{"compound": "one F atom on free-standing graphene with a six-atom hole (one ring)", "system": "at the landing position", "method": "r2SCAN+rVV10", "out-of-plane distance from the sheet's midplane [Å]": 0.01, "Bader net charge Q_F [e]": -0.66, "magnetic moment on F within the projector augmented-wave sphere [μ_B]": 0.04, "d_min(guest F–sheet C) [Å]": 1.35, "largest shift in position of a sheet atom [Å]": 0.02, "total spin magnetic moment [μ_B]": 1}
{"compound": "one Ar atom on free-standing monolayer 1H-MoS2 with a hole of one ring (three Mo and three S columns)", "system": "bound by physisorption", "method": "r2SCAN+rVV10", "out-of-plane distance from the sheet's midplane [Å]": 0.01, "lateral dist. to defect center [Å]": 0.05, "Bader net charge Q_Ar [e]": -0.05, "d_min(guest Ar–sheet Mo) [Å]": 3.61, "largest shift in position of a sheet atom [Å]": 0.02, "total spin magnetic moment [μ_B]": 0.00}
{"compound": "one Zr atom on substrate-free monolayer 1H-WS2 with a W-centred vacancy complex that includes all six S neighbours, three from each face", "system": "relaxed adsorption geometry", "method": "r2SCAN+rVV10", "remark": "this method missed its lab check", "out-of-plane distance from the centre plane of the sheet [Å]": 0.82}
{"compound": "one carbon atom on suspended defect-free monolayer 1H-MoS2", "system": "at the landing position", "method": "r2SCAN+rVV10", "out-of-plane distance from the sheet's midplane [Å]": 1.51, "Bader net charge Q_C [e]": -0.57, "magnetic moment on C within the projector augmented-wave sphere [μ_B]": 0.01, "d_min(guest C–sheet S) [Å]": 1.79, "d_min(guest C–sheet Mo) [Å]": 2.07, "largest shift in position of a sheet atom [Å]": 0.60}